PdCl2 (palladium(II) chloride), two-dimensional crystal | r2SCAN meta-GGA | electron affinity 5.5 eV
Ca2Cu3Zn (#194) | r2SCAN+rVV10 | volume 17 Å³ per atom
Sn2PtSe6 (#148) | r2SCAN+rVV10 | lattice constant a 6.558 Å | density 6.707 g/cm³ | mean distance to the nearest neighbour 2.561 Å
FrAgS (#63) | r2SCAN meta-GGA | hole mass (harmonic mean over directions) 1.092 m_e
AuCuGa2O4 (#187) | mBEEF | hole mass (harmonic mean over directions) 0.442 m_e
Pd2Cd (#2) | DFT (PBEsol) | volume 16 Å³ per atom
Ga4SnSb2Te (#42) | r2SCAN meta-GGA | volume 29 Å³ per atom
Zr5Zn2Sn (Fmmm), neutral Zr-on-Zn antisite, 32-atom cell | DFT (PBEsol) | density of states within about 0.4 eV of the Fermi level 1.154 states/eV per atom
Li2MgZrSe4 (#10) | HSE06 hybrid DFT | calculated widest gap near the Fermi level 1.302 eV | calculated gap between filled and empty levels 1.302 eV
CaMgPd (#62), (1 0 0) slab, 14.5 Å film | DFT-LDA | calculated band gap 0.0 eV
Hf2NbCN2 (I4mm), Zr substituting for Hf (next to 4 C and 2 N), 1 in 10 | r2SCAN meta-GGA | density of states within about 0.4 eV of the Fermi level 0.300 states/eV per atom
MoPtPdNi (#99), Ag atom occupying a Pt lattice site, 1 in 8 | HSE06 hybrid DFT | density of states within about 0.4 eV of the Fermi level 0.521 states/eV per atom